Simulation summary

| Compound | Method | Remark | Result |
|---|---|---|---|
| hexagonal CdBr₂(0001) [4H polytype]/hexagonal MoTe₂(0001) stack | r2SCAN+rVV10 with HSE06 band edges | - | ΔEv (CdBr₂ relative to MoTe₂) -2.74 eV; ΔEc (CdBr₂ relative to MoTe₂) -0.0632 eV |
| CdBr₂/SnSe₂ vdW heterojunction | r2SCAN+rVV10 with HSE06 band edges | - | ΔEc (CdBr₂ relative to SnSe₂) 1.52 eV |
| InAs0.6875P0.3125/In0.9375Al0.0625As on InAs0.875P0.125(001) | HSE06 + SOC | - | ΔEc (In₀.₉₃₇₅Al₀.₀₆₂₅As relative to InAs₀.₆₈₇₅P₀.₃₁₂₅) -0.0577 eV; ΔEv (InAs₀.₆₈₇₅P₀.₃₁₂₅ relative to In₀.₉₃₇₅Al₀.₀₆₂₅As) -0.0627 eV; computed band gap of InAs₀.₆₈₇₅P₀.₃₁₂₅ 0.552 eV; computed band gap of In₀.₉₃₇₅Al₀.₀₆₂₅As 0.431 eV |
| tetragonal InGaSb₂(100) [zincblende (110)] grown on orthorhombic GeS(001) | r2SCAN+rVV10 | - | work of interfacial separation 0.345 J/m²; closest atomic contact across the interface 2.61 Å; interfacial dipole -0.0432 eV |
| hexagonal V₂GaC(0001) grown on hexagonal Ti₂GaN(0001) | r2SCAN+rVV10 | - | work of interfacial separation 5.48 J/m²; closest atomic contact across the interface 2.75 Å; Φ(V₂GaC) − Φ(Ti₂GaN) -0.577 eV |
| ZrO₂(110) (polar orthorhombic hafnia type) with a Ta(110) overlayer | r2SCAN+rVV10 | this method failed a lab check: a work of adhesion's change between two substrates | work of separation (WoS) 2.37 J/m²; work of adhesion (lesser of the work of separation and twice the metal surface energy) 2.37 J/m²; equilibrium contact angle 99.8 deg |
| trigonal Ta₂C(011̄1) grown on tetragonal NaMgAs(101) | r2SCAN+rVV10 | - | closest atomic contact across the interface 2.18 Å; interfacial dipole 2.45 eV |
| tetragonal Zr₂Si(001) grown on cubic ZrN(100) | r2SCAN+rVV10 | - | work of interfacial separation 3.18 J/m²; closest atomic contact across the interface 2.26 Å; Φ(Zr₂Si) − Φ(ZrN) 2.04 eV |
| hexagonal MoP(101̄1) grown on tetragonal Sm₂O₂Te(101) | r2SCAN+rVV10 | - | closest atomic contact across the interface 2.17 Å; interfacial dipole 2.47 eV |
| trigonal Ta₂N(0001) grown on hexagonal Mg(0001) | r2SCAN+rVV10 | - | work of interfacial separation 3.19 J/m²; closest atomic contact across the interface 3.01 Å; Φ(Ta₂N) − Φ(Mg) 1.01 eV |
| rhombohedral Ca₂AsI(0001) grown on cubic InP(111)A, fit 3 | r2SCAN+rVV10 | - | work of interfacial separation 0.556 J/m²; closest atomic contact across the interface 2.96 Å; interfacial dipole 0.110 eV |
| amorphous Al0.5Zn0.5O0.91N0.23 on GaN | r²SCAN | a learned potential made the glass | density of the dielectric 3.78 g/cc; gate dielectric optical permittivity ε_opt 3.32 |
| ilmenite-structured ZnTiO₃(101̄4) with a Mo(110) overlayer | r2SCAN+rVV10 with HSE06 band edges | - | ΦBn 1.05 eV |
| hexagonal Pd₂Si(0001) grown on orthorhombic InGaN₂(010) [wurtzite (10-10)] | r2SCAN+rVV10 | - | closest atomic contact across the interface 1.76 Å; interfacial dipole 0.199 eV |
| tetragonal Sr₂ZnN₂(001)/cubic InP(100) stack | r2SCAN+rVV10 with HSE06 band edges | - | ΔEv (Sr₂ZnN₂ relative to InP) 0.371 eV; ΔEc (Sr₂ZnN₂ relative to InP) 0.610 eV |
| cubic RbH(100)/monoclinic BiSe₂(100) stack | r2SCAN+rVV10 with HSE06 band edges | - | ΔEv (RbH relative to BiSe₂) -0.0347 eV; ΔEc (RbH relative to BiSe₂) 2.92 eV |